Computed values

Mg_Cu substitutional defect at the θ-CuAl2 (211) twin interface, 1.36 solute atoms per nm² / PBEsol (remark: not checked against measurements; may include another fault beside the boundary; a lower, rearranged form isn't counted) / segregation energy at the most favourable site relative to the corresponding bulk CuAl2 site, negative if bound: -0.66 eV